Simulation summary

[r2SCAN on HSE06 geometries] wurtzite GaN, (Li_{Ga}–S_{N}) defect complex, charge +1, spin 1, about Cs symmetry, nucleus: Ga with 3 N at 1.91 to 1.93 Å and 1 S at 2.29 Å, 4.87 Å from the atom with the most spin (remark: the isotropic part lacks core polarization; in a test radical the isotropic part was over 25% off the all-electron value): isotropic hyperfine parameter a(⁶⁹Ga) = -7.57 MHz, Ga-69 dipolar hyperfine constant A_dip (A∥ = A_iso + 2A_dip) = 1.14 MHz